| Compound | Symmetry | Theory | Result |
|---|---|---|---|
| NH$_{4}$SnI$_{5}$ | P$\bar{4}$2m | HSE06 | calculated E$_{gap}$ 1.9 eV |
| Ba$_{2}$SbI | Fd$\bar{3}$m | r2SCAN+rVV10 | crystallographic density D$_{x}$ 4.80 g/cm^3; E$_{coh}$ 3.84 eV atom⁻¹ |